a-InGaZnO₄ (low density, 4.75 g/cc), Ga atom (bonded to 4 O; 3.35 Å from the defect) at an O vacancy (charge 0; the missing O was bonded to 2 In and 1 Ga; nearest metals Ga at 1.4 Å, In at 1.7 Å, In at 2.3 Å, Ga at 3.3 Å and Zn at 3.8 Å) / HSE06 on r2SCAN geometries (remark: such values missed their lab check; a learned potential made the glass) / ⁷¹Ga QCC (C_Q): 13.3 MHz